Simulation summary

## amorphous In-Ga-Zn-O (In:Ga:Zn = 5:1:6), Ga atom (bonded to 4 O at 1.81 to 1.89 Å), undefected host, quenched structure no. 7
LAK on r²SCAN geometries results
remark: such values missed their lab check; a learned potential made the glass
C_Q(⁷¹Ga): -16.6 MHz

## molybdenum hemicarbide (Pbcn, no. 60), vacancy-mediated Si diffusion, substituting for Mo, with an Mo vacancy partner, cell setting a < c < b
RPBE on r²SCAN geometries results
remark: the same calculation in r2SCAN missed its lab check
activation energy for diffusion with a frozen-in vacancy concentration: 2.11 eV

## a single Co adatom on monolayer WSe2 under 1.5% of biaxial tension
HSE06+D3(BJ)//r²SCAN+rVV10 results
remark: the same calculation in r2SCAN+rVV10 missed its lab check on metal adatoms; the adatom is metastable, as it's lower once it enters or rearranges the surface
E_ad, free-atom reference (negative for exothermic adsorption): -0.952 eV

## amorphous Ga-Zn-O with Ga:Zn = 2:1, O atom (bonded to 3 Ga; 3.63 Å from the defect) at an O vacancy (charge +2; the missing O was bonded to 2 Ga and 1 Zn; nearest metals Zn at 2.2 Å, Ga at 2.9 Å, Ga at 3.4 Å, Ga at 3.4 Å and Zn at 3.4 Å)
LAK on r²SCAN geometries results
remark: such values missed their lab check; a learned potential made the glass; includes a lasting rearrangement of the glass
¹⁷O quadrupolar coupling constant C_Q: 5.58 MHz

## bare β-Si3N4(0001), C atom (bonded to 2 H, N and C; one of 6 alike) of intact adsorbed Ta(NtBu)(NEt2)3, coverage 0.67 per nm²
PBEsol ΔSCF on r²SCAN+rVV10 geometries results
remark: its lab check passed, but had no case like this; the surface is metastable, as it has a lower form
C 1s core ionization energy (relative to the vacuum level of the surface with no adsorbate, calibrated using one experimental peak): 291.68 eV

## reconstructed bare monoclinic HfO₂(001) with O then replaced by 2 F at 2.8 per nm², recoil ejection of HfF from the surface, E_kick = 21.16 eV away from the surface along its normal, on HfF as a whole incl. bridging ligands, single run, 4 Hf-O, 1 Hf-F and 1 F-Hf anchoring bonds, Hf 1.21 Å below the topmost atom, 1.06 nm² cell, 0 K, fragment tracked as kicked atoms with attached ligands, dissociated ones removed
r²SCAN molecular dynamics results
inward force on the departing fragment at 13.07 fs: 5.68 eV/Å
inward force on the departing fragment at 23.72 fs: 5.86 eV/Å
inward force on the departing fragment at 37.65 fs: 6.50 eV/Å
inward force on the departing fragment at 52.64 fs: 6.10 eV/Å
inward force on the departing fragment at 69.54 fs: 5.31 eV/Å
inward force on the departing fragment at 90.71 fs: 3.48 eV/Å

## clean cubic TaN(100) in a distorted geometry, Hf atom (bonded to 4 N, and to N of the surface) of intact adsorbed Hf(NEtMe)4, adsorption density 0.65 nm⁻²
r²SCAN ΔSCF on r²SCAN+rVV10 geometries results
remark: its lab check passed, but had no case like this; the thin slab distorts; the surface is metastable, as it has a lower form; the slab is probably too thin, so it may be 0.4 eV off; its calibration, in a metal, may not carry over; less sure for a transition metal in a compound
Hf 4f7/2 BE (vs. E_F, one-point calibration to experiment): 15.89 eV

## OH-terminated amorphous InGaZnO₄ (6.9 OH nm⁻²), reaction OH* + EtSH → SEt* + H2O (surface group's replacement), cell area 1.16 nm²
RPBE//r²SCAN+rVV10 results
remark: not checked against measurements; one patch of a glass that a learned potential made
pre-reaction adsorption energy (negative = energetically favorable): 0.38 eV
overall reaction energy at the most favourable site found (isolated reactants → isolated products): -0.09 eV
reaction energy from isolated reactants to adsorbed products (before desorption): 0.20 eV

## gas-phase reaction Rh(Me-amd)(CO)₂ + N₂H₄ → Rh(Me-amd)(NH₂)₂(CO)₂, Me-amd: N,N'-dimethylacetamidinate
ωB97X-D3(BJ) results
r(N···N) in the product, broken bond: 2.86 angstrom
N–N Mayer bond order in the product (cleaved bond): 0.00
distance between the newly bonded Rh and N atoms in the product: 2.04 angstrom
Hirshfeld charge on Rh in the product: 0.48 e

## α-cristobalite SiO₂(101) terminated by 4.9 non-geminal single silanol groups per nm², reaction O-SiHMe2* + O3 → O-SiMe2(OOOH)* (oxidant's insertion; following O-H* + SiH2Me2 → O-SiHMe2* + H2; the grafted Si is bonded to one O of the surface), 1.63 nm² supercell
r²SCAN+rVV10 results
new Si-O bond length in the product: 1.71 angstrom
new H-O bond length in the product: 0.97 angstrom

## 4H-SiC (P63mc), P on Si's site next to a vacancy of Si, on the hexagonal site of Si and the quasi-cubic site of Si, net spin 2 μB at charge -1 and 1 μB at charge -2
HISS results
remark: such values missed their lab check
photoluminescence linewidth at 0 K for recombination of a conduction-band electron with the defect in charge state -1: 0.43 eV
FWHM at 0 K of the luminescence from hole capture by a centre of charge -2: 0.41 eV

## amorphous In-Zn-O with In:Zn = 2:1, O atom (neighbours Zn at 1.96 Å (which has 4 O), In at 2.10 Å (6 O), In at 2.22 Å (5 O); 2.36 Å from the defect) at an O vacancy with one H 4.4 Å away (charge -1; as H on metal; the missing O was bonded to 2 In and 2 Zn; the metals nearest to the vacant site are In at 1.8 Å, In at 2.0 Å, Zn at 2.2 Å, Zn at 3.2 Å and In at 3.5 Å)
HSE06 ΔSCF on r²SCAN geometries results
remark: not checked against measurements; a learned potential made the glass; the structure isn't a minimum in HSE06; it may ionize in a larger cell; metals trap two of the electrons, and in HSE06 such forms are almost never as stable as charge +1; without the cell's charged background, about 0.2 eV higher per unit of positive charge
ΔE_B(O 1s) with respect to the pristine-film O average: -1.15 eV

## amorphous In-Ga-O with In:Ga = 1:5, Ga atom (bonded to 4 O; 3.63 Å from the defect) (the lower in coupling of 2 such) at an O vacancy holding one H (charge -1; as H on metal; the missing O was bonded to 3 Ga; nearest metals Ga at 1.6 Å, Ga at 1.8 Å, Ga at 2.5 Å, Ga at 3.4 Å and Ga at 3.6 Å)
LAK on r²SCAN geometries results
remark: such values missed their lab check; a learned potential made the glass; metals trap two of the electrons, and in HSE06 such forms are almost never as stable as charge +1
C_Q(⁷¹Ga): 23.1 MHz

## β-Ga2O3 (C2/m), Na on Ga's site, on the Ga site with 6 O neighbours at a mean 2.00 Å, net spin 1 μB at charge -1 and 0 μB at charge -2
DD-r²SCAN results
ΔQ (-1/-2): 2.78 amu^½ Å
maximum ionic displacement between the -1 and -2 charge states: 0.21 angstrom

## quartz-type germanium oxide, Al replacing Ge, charge +1, spin 1, about C2 symmetry, nucleus: Ge with 4 O at 1.73 to 1.76 Å, 4.02 Å from the atom with the most spin, mean of 2 alike
DD-PBE0 on HSE06 geometries results
nuclear quadrupole coupling constant C_Q of ⁷³Ge: -17.0 MHz
atomic spin population (Voronoi partitioning): 0.000 electrons

## bare Al(111), O atom (in CO; bonded to C; O-C 1.21 Å) of the adsorbed product of the step Co(C5H5)(CO)* → Co(C5H5)* + CO* (earlier: CoCp(CO)2 dissociates at its bond to CO), coverage 0.91 per nm²
r²SCAN+rVV10 results
remark: the product may have lower forms
height h above the top non-H atom of the adsorbate-free slab: 2.6 angstrom

## reaction Ir(MeCp)(cod)* → Ir(cyclo[CCH2CH2CHCHCH2CH2CH])(MeCp)* + H* on Ir(211) precovered with 7.7 CO per nm², 1.82 nm² cell, cod: 1,5-cyclooctadiene
optB88-vdW//rev-vdW-DF2 results
remark: the same calculation in rev-vdW-DF2 missed its lab check on clean surfaces' barriers; it binds differently on the clean surface
transition-state destabilization relative to the clean surface, both energies referenced to the gas (positive = less stable): 3.69 eV

## bare W(110), C atom (bonded to 3 H and N; one of 8 alike) of intact adsorbed Ti(NMe2)4, coverage 0.88 per nm²
PBEsol ΔSCF on r²SCAN+rVV10 geometries results
remark: its lab check passed, but had no case like this; at best metastable, as a reacted form is lower; the hole is probably overscreened in this small cell; a charge-transfer final state, so the main line may lie higher
C 1s BE (vs. E_F, one-point calibration to experiment): 286.10 eV

## amorphous In-Ga-Zn-O (In:Ga:Zn = 3:1:1), Ga atom (bonded to 4 O; 2.88 Å from the defect) at an O vacancy (charge 0; the missing O was bonded to 3 In and 1 Zn; nearest metals In at 1.8 Å, In at 2.1 Å, Zn at 2.4 Å, In at 2.4 Å and Ga at 2.9 Å)
HSE06 on r²SCAN geometries results
remark: such values missed their lab check; a learned potential made the glass
C_Q(⁷¹Ga): -13.8 MHz

## hydroxylated monoclinic ZrO2(-111), with 4.5 bridging OH per nm², surface O atom (bonded to H and 2 Zr; donating an H bond to Cl; 0.3 Å below the adsorbate-free surface's top heavy atom) beside intact adsorbed BCl3, coverage 0.75 per nm²
r²SCAN ΔSCF on r²SCAN+rVV10 geometries results
remark: its lab check passed, but had no case like this; a bond of the surface opens
O 1s core ionization energy (relative to the vacuum level of the surface with no adsorbate, calibrated using one experimental peak): 535.59 eV
ΔE_B(O 1s) relative to the substrate line: 0.93 eV
O 1s CLS in the initial-state approximation, relative to the substrate peak: 0.07 eV
relaxation contribution to the O 1s chemical shift with respect to the substrate peak: 0.86 eV

## amorphous In-Ga-Zn-O (In:Ga:Zn = 1:4:1), Zn atom (bonded to 4 O at 1.93 to 2.00 Å), undefected host, quenched structure no. 4
LAK on r²SCAN geometries results
remark: such values missed their lab check; a learned potential made the glass
zinc-67 quadrupolar coupling C_Q: -19.2 MHz

## amorphous In-Ga-Zn-O (In:Ga:Zn = 2:1:2), In atom (bonded to 6 O at 2.14 to 2.29 Å), undefected host, quenched structure no. 7
LAK on r²SCAN geometries results
remark: such values missed their lab check, which had only other elements; a learned potential made the glass
¹¹⁵In NQCC (C_Q): 93 MHz

## CH₃ on the Si-terminated tetragonal WSi₂(112) surface at an initial Cl coverage of 8.0 atoms/nm², supercell area of 1.24 nm²
rev-vdW-DF2 results
remark: the surface itself rearranges; the layer rearranges into a lower form than its reference; the layer has a lower arrangement that the search missed; may include a further rebuilding of the surface
net Bader charge of the adsorbate: -0.59 e
work function shift upon adsorption: -0.11 eV
top harmonic vibrational frequency of the adsorbed species: 3049 cm⁻¹

## α-Al2O3 (R-3c), Sc on Al's site, charge +1, spin 1/2, about C1 symmetry, nucleus: Al with 6 O at 1.84 to 1.97 Å, 1.92 Å from the atom with the most spin
PBEsol on HSE06 geometries results
remark: the sign means little, as η is near 1
²⁷Al quadrupolar coupling constant: 1.91 MHz

## Y-doped rutile TiO₂ with 2 Y replacing Ti and 1 O vacancy per 8 formula units, lowest-energy config. found, fully strained (101) epi film on RuO₂, SG P1, ideal rutile a, b, c axes
r²SCAN+rVV10 results
remark: not checked against measurements; the rutile cell is partly reconstructed; the film keeps a shear from its dopants' order
unit-cell dimension a: 4.644 angstrom
b-axis lattice constant: 4.474 angstrom
c lattice parameter: 3.220 angstrom

## initially bare rutile SnO2(110), after replacing 1.6 O per nm² by S, reaction O(surface) + 1/2 S2(g) → S(surface) + 1/2 O2(g), 1.29 nm² supercell
rev-vdW-DF2//r²SCAN+rVV10 results
remark: not checked against measurements; sensitive to the slab's thickness
mean ΔE_rxn from zero up to this coverage: 1.00 eV

## O diffusion into the stepped Rh(211) surface, O coverage 5.6 nm⁻² (4 per cell), least strongly bound atom, lowest-energy adsorption site → lowest-energy subsurface site (depth ≤ 2.15 Å), others stay on the surface
r²SCAN+rVV10 + harmonic transition-state theory on rescaled rev-vdW-DF2 geometries and vibrations results
remark: not checked against measurements; the slab may have a lower magnetic state
log10 k (k in s⁻¹) at 200 °C: -13.6
log10 k (k in s⁻¹) at 300 °C: -9.0
log10 k (k in s⁻¹) at 400 °C: -5.8

## reaction SiH3CH3* → SiH2CH3* + H* on Si-terminated CoSi2(111) precovered with 2.7 Me-amd per nm², 1.49 nm² cell, Me-amd: N,N'-dimethylacetamidinate
rev-vdW-DF2 results
remark: this method missed its lab check on clean surfaces' barriers; the layer rearranges into a lower form than its reference; the layer has a lower arrangement that the search missed; counts from the reactant's rearranged layer; the top may be too high, as its layer is in a higher form than the reactant's
activation energy from the adsorbed reactant: 0.90 eV

## COOH on Mo(321) with 6.3 preadsorbed Br atoms per nm², supercell area of 1.11 nm²
r²SCAN+rVV10//rev-vdW-DF2 results
remark: the same calculation in rev-vdW-DF2 missed its lab check on clean surfaces
formation energy w.r.t. H₂O(g) + CH₄(g) + H₂(g): 1.19 eV
coverage-induced change in adsorption energy from the clean surface (positive if weaker): 0.77 eV

## SiH₂Cl₂/AlN(101̄0)-(NH₂,H) with one NH₂ on every top Al and one H on every top N, molecular adsorbate, areal density 1.08 nm⁻²
RPBE-D3//r²SCAN+rVV10 results
remark: not checked against measurements; partly dissociated, with a bond stretched by over 18%
binding energy to the surface (negative if bound): -0.91 eV

## Si (Fd-3m), interstitial Ar at the perfect screw dislocation, Burgers vector 1/2⟨110⟩, line along ⟨110⟩, core structure: glide set, reconstructed with a double period, one defect per 15.4 Å of line
HSE06 on r²SCAN geometries results
remark: not checked against measurements
stable q (core site, E_F − E_V = E_g/2): 0.00 e
ground-state charge of the defect in bulk material away from the dislocation, E_F at the middle of the band gap: 0.00 e
(+2/+1) transition level above the bulk valence band maximum for the defect in bulk material: 0.14 eV
(+1/0) transition level above the bulk valence band maximum for the defect in bulk material: 0.29 eV

## Ru(0001) surface with a monolayer of hydrogen adsorbed at fcc hollow sites, C atom (in a molecule with no bond to the surface; bonded to 3 H and Si; one of 3 alike) of intact adsorbed SiMe3(NMe2), adsorption density 0.99 nm⁻²
r²SCAN on r²SCAN+rVV10 geometries results
net Bader charge of the carbon atom in the ground state: -0.77 e